Q: What does r²SCAN give for hexagonal silver chloride [P6₃/mmc]?
A: The heat of formation is -0.60 eV per atom.
As measured, AgCl (Fm-3m) has a formation enthalpy of -127 kJ/mol (298.15 K).

Q: What does optB86b-vdW give for PbS2 [P2]?
A: The heat of formation is -0.35 eV per atom.

Q: What does PBEsol give for hexagonal Hf₂Ti₃RhSb₃ [P6₃/mcm]?
A: The heat of formation is -0.54 eV per atom.

Task: estimate the r²SCAN result for monoclinic YMoN₃ [C2/c].
Answer: heat of formation -1.12 eV per atom

Task: estimate the r2SCAN+rVV10 result for orthorhombic YPdSi₂ [Cmcm].
Answer: heat of formation -0.88 eV per atom

Q: What does PBEsol give for rhombohedral Sc₃HfTiN₅ [R3m]?
A: The heat of formation is -2.04 eV per atom.

Q: What does r²SCAN give for NaWO3 [Pm-3m]?
A: The heat of formation is -2.29 eV per atom.

Q: What does r²SCAN give for tetragonal Co₃Pt [I4/mmm]?
A: The heat of formation is -0.07 eV per atom.